Computed values

Compound & Space group & Case & Method & Remark & Result \\
\hline
α-Al2O3 & - & C-on-Al substitution, charge -1, atom: Al with 6 O at 1.87 to 2.18 Å and 1 C at 2.10 Å, 2.1 Å from the defect & r2SCAN meta-GGA & - & Bader charge of Al (ground state) 2.50 e; change in the Bader charge of Al (from the perfect crystal) -0.01 e \\
lanthanum oxide La2O3 & P-3m1, No. 164 & A-type structure, in shear on (10-11) along [-12-10], other stresses relaxed & DFT (PBEsol) & the indices depend on the axes' setting, which may be turned 180° about c from the usual one & true shear stress (at 21% shear strain) 4.24 GPa; true shear stress (at 24.5% shear strain) 4.52 GPa; true shear stress (at 28% shear strain) 4.60 GPa; true shear stress (at 31.5% shear strain) 4.51 GPa; true shear stress (at 35% shear strain) 4.23 GPa \\
Rh(CH2CHCH2)3(a) → Rh(CH2CHCH2)2(a) + CH2CHCH2(a) on the rhodium (111) surface & - & - & rev-vdW-DF2 & this method missed its lab check; it probably has a faster way to split; the saddle is mainly another motion than the bond's breaking & activation barrier from the adsorbed reactant 0.46 eV; energy of the transition state relative to the gas-phase reactant -0.83 eV \\
alpha-quartz SiO2 & P3221 & Zr on Si's site next to interstitial H, charge 0, spin 1/2, about C1 symmetry, nucleus: O with 2 Si at 1.61 to 1.62 Å, 3.47 Å from the atom with the most spin & r2SCAN on HSE06 geometries & this charge is never the stable one; in a test radical the isotropic part was over 25% off the all-electron value & isotropic ¹⁷O hyperfine coupling a -55.9 MHz; axial ¹⁷O hyperfine coupling b (A∥ = a + 2b) -2.39 MHz \\